Calculated properties

Formula & Case & Method & Remark & Si 2p3/2 core ionization energy (relative to the vacuum level of the surface with no adsorbate, calibrated using one experimental peak) [eV] & Binding energy offset of the silicon 2p3/2 photoemission peak from the substrate's own peak [eV] & Initial-state part of BE(Si 2p3/2) − BE(substrate Si 2p3/2) [eV] & Final-state contribution to the Si 2p3/2 core-level shift relative to the substrate peak [eV] \\
\hline
amorphous Si$_{3}$N$_{4}$ terminated with 4.3 F and 4.3 NH per nm² & surface Si atom (bonded to 4 N, and to O of the adsorbate; 1.5 Å below the adsorbate-free surface's top heavy atom) beside reacted acetic acid (split into C2H3O2 (on Si) and H (on N)), surface coverage 0.86 nm⁻² & r2SCAN ΔSCF on r2SCAN+rVV10 geometries & its lab check passed, but had no case like this; one small patch, and a learned potential made the glass; the surface is metastable, as it has a lower form; other products may be lower & 107.40 & 0.39 & 0.33 & 0.06 \\